DFT results

compound  system  functional  remark  result
Si(100)-(2×1) surface with every surface dimer terminated by one H per atom  etch step H2O2(g) → H2O (near the surface, with no covalent bond to it) + O (on the site's own Si and its neighbour Si), with the surface's Si-Si (the named bond) parted (the first reaction of H2O2 near the Si-Si dimer bond of (*O)(*Si)(*SiH)SiH; O inserted in one of its back bonds), surface unit cell of 1.18 nm²  HSE06-D3(BJ)//r²SCAN+rVV10 with a CCSD(T) cluster correction  r2SCAN+rVV10 missed its lab check on barriers; another bond may react more easily  intrinsic barrier from the adsorbed state 0.93 eV; energy of the transition state relative to the isolated reactants 0.61 eV; reverse barrier 6.57 eV; overall barrier height, max(E_j − E_i) for state j after state i 0.93 eV
amorphous SiO2 with a surface OH density of 4.1 nm⁻²  etch step (*O)SiF3 + H2S(g) → *OH + SiF3(SH)(g) (H2S breaking the last Si-O back bond; once the site has reacted with 2 HF), at the silicon atom originally bound to fluorine at 1.56, 1.57 and 1.57 Å and to oxygen at 1.60 Å, with the 1.60 Å bond being cleaved, 1.45 nm² slab model  HSE06-D3(BJ)//r²SCAN+rVV10 with a CCSD(T) cluster correction  r2SCAN+rVV10 missed its lab check on barriers; one patch of a glass that a learned potential made; one site of one small amorphous model; the surface is metastable, as it has a lower form  ΔE‡ relative to the adsorbed reactants 1.85 eV; E(TS) − E(separated reactants) 1.44 eV; E(TS) − E(adsorbed products) 0.93 eV